First-principles data

Crystal & System & Method & Remark & Ligand uptake energy (negative = exothermic) [eV] \\
\hline
HfF$_{4}$(100) & reaction Hf* + NH3(g) → Hf(NH3)* at a top Hf atom (originally bonded to 6 F), simulation cell with a 1.52 nm² cross-section parallel to the surface & rev-vdW-DF2//r²SCAN+rVV10 & not checked against measurements & -1.52 \\
surface-fluorinated wurtzite ZnO(10$\bar{1}$0), θ(F) = 11.9 nm⁻² & reaction Zn* + DME(g) → Zn(DME)* (DME = 1,2-dimethoxyethane) at a top Zn atom (originally bonded to 4 F and 1 O), simulation cell with a 1.34 nm² cross-section parallel to the surface & r²SCAN+rVV10 & not checked against measurements; the surface is metastable, as it has a lower form & -1.37 \\
bare (010) surface of β-Ga$_{2}$O$_{3}$ & reaction Ga* + Hacac(g) → Ga(acac)* + H* (on O) at a top Ga atom (originally bonded to 3 O), simulation cell with a 1.37 nm² cross-section parallel to the surface & r²SCAN+rVV10 & not checked against measurements; the surface is metastable, as it has a lower form & -3.34 \\
HfF$_{4}$(100) carrying one additional HfF$_{4}$ formula unit & reaction Hf(hfac)2* + F* + Hhfac(g) → Hf(hfac)3* + HF(g) at the added Hf atom (originally bonded to 6 F), simulation cell with a 1.52 nm² cross-section parallel to the surface & RPBE//r²SCAN+rVV10 & not checked against measurements; a state may be metastable; crowded by its periodic images & 2.26 \\
fluorine-passivated α-Al$_{2}$O$_{3}$(0001) with 10.2 fluorine atoms per nm² & reaction Al(CH3)2* + F* + CH4(g) → Al(CH3)3* + HF(g) at a top Al atom (originally bonded to 3 F and 3 O), reconstructed surface, 1.37 nm² cell & ωB97M-V//r²SCAN+rVV10 & not checked against measurements; a state may be metastable; the starting site has a lower form; the surface has many rebuilt forms, and lower ones may exist & 2.19 \\
InF$_{3}$(01$\bar{1}$2) & reaction In(CH3)* + F* + CH4(g) → In(CH3)2* + HF(g) at a top In atom (originally bonded to 6 F), simulation cell with a 1.17 nm² cross-section parallel to the surface & HSE06-D3(BJ)//r²SCAN+rVV10 & not checked against measurements; a state may be metastable & 1.78 \\
YF3(010) & reaction Y(acac)* + F* + Hacac(g) → Y(acac)2* + HF(g) at a top Y atom (originally bonded to 8 F), 1.66 nm² cell & HSE06-D3(BJ)//r²SCAN+rVV10 & not checked against measurements; a state may be metastable & 0.03 \\
fluorine-terminated m-HfO$_{2}$($\bar{1}$11) with a F surface density of 18.3 nm⁻² & reaction Hf* + F* + Hdmae(g) → Hf(dmae)* + HF(g) (dmae = 2-dimethylaminoethoxide) at a top Hf atom (originally bonded to already come out onto the surface, 6.3 Å from its site, and has 6 F), reconstructed surface, 1.31 nm² cell & ωB97M-V//r²SCAN+rVV10 & not checked against measurements; the surface has many rebuilt forms, and lower ones may exist; the surface is metastable, as it has a lower form & -0.88 \\
AlN(0001), with three F for every four top Al atoms & reaction AlCl2* + F* + SiCl4(g) → AlCl3* + SiFCl3(g) at a top Al atom (originally bonded to 3 N and 3 F), simulation cell with a 1.33 nm² cross-section parallel to the surface & r²SCAN+rVV10 & not checked against measurements; the polar slab has an unscreened field & -0.50 \\
α-AlF$_{3}$ (11$\bar{2}$0) & reaction Al(hfac)2* + F* + Hhfac(g) → Al(hfac)3* + HF(g) at a top Al atom (originally bonded to 5 F), simulation cell with a 1.39 nm² cross-section parallel to the surface & rev-vdW-DF2//r²SCAN+rVV10 & not checked against measurements; a state may be metastable & 1.36 \\
fluorinated In$_{2}$O$_{3}$(111) surface of the bixbyite phase at a F coverage of 3.4 nm⁻² & reaction InBr* + F* + SiBr4(g) → InBr2* + SiFBr3(g) at a top In atom (originally bonded to 3 O and 3 F), simulation cell with a 1.78 nm² cross-section parallel to the surface & rev-vdW-DF2//r²SCAN+rVV10 & not checked against measurements; a state may be metastable & -0.90 \\
adatom on Co(0001) & reaction Co* + Hacac(g) → Co(acac)* + 0.5 H2(g) at the added Co atom (originally bonded to 3 Co), simulation cell with a 1.31 nm² cross-section parallel to the surface & RPBE//r²SCAN+rVV10 & not checked against measurements; a state may be metastable & -0.54 \\
ScF$_{3}$(100) slab at its fivefold-coordinated site & reaction Sc(Me2amd)2* + F* + H(Me2amd)(g) → Sc(Me2amd)3* + HF(g) (Me2amd = N,N'-dimethylacetamidinate) at a top Sc atom (originally bonded to 5 F), simulation cell with a 1.62 nm² cross-section parallel to the surface & HSE06-D3(BJ)//r²SCAN+rVV10 & not checked against measurements; a state may be metastable; crowded by its periodic images; includes a rearrangement of the surface & 1.17 \\
NiCl$_{2}$(10$\bar{1}$4) & reaction Ni* + Cl* + HI(g) → NiI* + HCl(g) at a top Ni atom (originally bonded to 5 Cl), simulation cell with a 1.44 nm² cross-section parallel to the surface & ωB97M-V//r²SCAN+rVV10 & not checked against measurements & -0.13 \\
amorphous AlOF & reaction AlH2* + F* + SiH4(g) → AlH3* + SiH3F(g) at a top Al atom (originally bonded to 4 F and 2 O), reconstructed surface, 1.39 nm² cell & rev-vdW-DF2//r²SCAN+rVV10 & not checked against measurements; a state may be metastable; one site of one small amorphous model & 2.14 \\
fluorine-terminated m-HfO$_{2}$($\bar{1}$11) with a F surface density of 18.3 nm⁻² & reaction Hf(HCOO)3* + F* + HCOOH(g) → Hf(HCOO)4* + HF(g) at a top Hf atom (originally bonded to already come out onto the surface, 6.3 Å from its site, and has 6 F), reconstructed surface, 1.31 nm² cell & ωB97M-V//r²SCAN+rVV10 & not checked against measurements; the surface has many rebuilt forms, and lower ones may exist; the surface is metastable, as it has a lower form & -0.34 \\
NiF2(110) & reaction Ni* + F* + Al(CH3)3(g) → Ni(CH3)* + AlF(CH3)2(g) at a top Ni atom (originally bonded to 5 F), 1.20 nm² cell & r²SCAN+rVV10 & not checked against measurements & 0.15 \\
LaCl$_{3}$(10$\bar{1}$0) & reaction La* + Cl* + Hacac(g) → La(acac)* + HCl(g) at a top La atom (originally bonded to 8 Cl), simulation cell with a 1.96 nm² cross-section parallel to the surface & r²SCAN+rVV10 & not checked against measurements & -0.24 \\
MgCl$_{2}$(10$\bar{1}$4) & reaction Mg* + TMEDA(g) → Mg(TMEDA)* (TMEDA = tetramethylethylenediamine) at a top Mg atom (originally bonded to 5 Cl), simulation cell with a 1.56 nm² cross-section parallel to the surface & RPBE//r²SCAN+rVV10 & not checked against measurements & -0.21 \\
SnF$_{4}$(001) & reaction SnCl* + F* + SiCl4(g) → SnCl2* + SiFCl3(g) at a top Sn atom (originally bonded to 6 F), simulation cell with a 1.65 nm² cross-section parallel to the surface & ωB97M-V//r²SCAN+rVV10 & not checked against measurements; a state may be metastable & -0.13 \\
ZnF$_{2}$(110) & reaction Zn* + F* + HI(g) → ZnI* + HF(g) at a top Zn atom (originally bonded to 5 F), simulation cell with a 1.65 nm² cross-section parallel to the surface & rev-vdW-DF2//r²SCAN+rVV10 & not checked against measurements & -0.50 \\
CdF$_{2}$(111) & reaction Cd(CH3)* + F* + Al(CH3)3(g) → Cd(CH3)2* + AlF(CH3)2(g) at a top Cd atom (originally bonded to 7 F), simulation cell with a 1.50 nm² cross-section parallel to the surface & RPBE//r²SCAN+rVV10 & not checked against measurements; a state may be metastable & 0.66 \\
SrF$_{2}$(111) & reaction Sr* + F* + Si(CH3)3(OCH3)(g) → Sr(OCH3)* + SiF(CH3)3(g) at a top Sr atom (originally bonded to 7 F), simulation cell with a 1.29 nm² cross-section parallel to the surface & rev-vdW-DF2//r²SCAN+rVV10 & not checked against measurements & 0.34 \\
amorphous ZrF$_{4}$ & reaction ZrCl3* + F* + HCl(g) → ZrCl4* + HF(g) at a top Zr atom (originally bonded to 6 F), simulation cell with a 1.39 nm² cross-section parallel to the surface & HSE06-D3(BJ)//r²SCAN+rVV10 & not checked against measurements; a state may be metastable; one site of one small amorphous model & 0.57 \\
CuCl$_{2}$(001) & reaction Cu* + DME(g) → Cu(DME)* (DME = 1,2-dimethoxyethane) at a top Cu atom (originally bonded to 4 Cl), simulation cell with a 1.67 nm² cross-section parallel to the surface & RPBE//r²SCAN+rVV10 & not checked against measurements; a lower magnetic state may exist; a state may be metastable; its electronic state is in doubt & 0.96 \\
bare rutile SnO2(110) & reaction Sn(acac)2* + Hacac(g) → Sn(acac)3* + H* (on O) at a top Sn atom (originally bonded to 5 O), 1.29 nm² cell & rev-vdW-DF2//r²SCAN+rVV10 & not checked against measurements; a state may be metastable; crowded by its periodic images; sensitive to the slab's thickness & -0.18 \\
α-cristobalite SiO$_{2}$(101) with 4.9 F atoms per nm² & reaction Si* + F* + HBr(g) → SiBr* + HF(g) at a top Si atom (originally bonded to 3 O and 1 F), simulation cell with a 1.63 nm² cross-section parallel to the surface & RPBE//r²SCAN+rVV10 & not checked against measurements & 0.60 \\
CoCl$_{2}$(10$\bar{1}$4) & reaction Co(C2H5)* + Cl* + C2H6(g) → Co(C2H5)2* + HCl(g) at a top Co atom (originally bonded to 5 Cl), simulation cell with a 1.49 nm² cross-section parallel to the surface & HSE06-D3(BJ)//r²SCAN+rVV10 & not checked against measurements; another spin state is close in energy; its electronic state is in doubt & 2.10 \\
(111) crystal plane of beta-phase PbF$_{2}$, as a surface & reaction Pb* + F* + CH4(g) → Pb(CH3)* + HF(g) at a top Pb atom (originally bonded to 7 F), simulation cell with a 1.35 nm² cross-section parallel to the surface & ωB97M-V//r²SCAN+rVV10 & not checked against measurements & 2.29 \\
GaF$_{3}$(01$\bar{1}$2) (6-fold coordinated site) & reaction Ga* + F* + Sn(acac)2(g) → Ga(acac)* + SnF(acac)(g) at a top Ga atom (originally bonded to 6 F), simulation cell with a 2.01 nm² cross-section parallel to the surface & ωB97M-V//r²SCAN+rVV10 & not checked against measurements & -1.47 \\
bare MgO(100) & reaction Mg* + Hhfac(g) → Mg(hfac)* + H* (on O) at a top Mg atom (originally bonded to 5 O), 1.41 nm² cell & RPBE//r²SCAN+rVV10 & not checked against measurements & -0.18 \\